Calculated properties

gas-phase proton-transfer reaction Ta(OH)3Br2 + H2O → Ta(OH)4Br + HBr by ωB97X-D3(BJ) → Ta-O distance (new bond in the first product) 1.90 Å, Ta-O Mayer bond order (new bond in the first product) 1.18, Hirshfeld charge on the Ta in the first product 0.82 e, H-Br distance (new bond in the second product) 1.42 Å, H-Br Mayer bond order (new bond in the second product) 0.99
gas-phase protolysis Ta((CH3)3CN)(N(CH3)2)3 + CH3OH → Ta((CH3)3CN)(N(CH3)2)2(CH3O) + HN(CH3)2 by ωB97X-D3(BJ) → Ta-O distance (new bond in the first product) 1.92 Å, Ta-O Mayer bond order (new bond in the first product) 1.03, Hirshfeld charge on the Ta in the first product 0.70 e, H-N distance (new bond in the second product) 1.01 Å, H-N Mayer bond order (new bond in the second product) 0.98